Task: estimate the PET-MAD-S 1.6 (machine-learned potential) result for As4GePb2Sn (I-4) (remark: doubtful: the cell is unstable against strain in DFT).
Answer: C11 84.94 GPa, C12 52.43 GPa, C13 33.51 GPa, C33 24.77 GPa and C44 12.24 GPa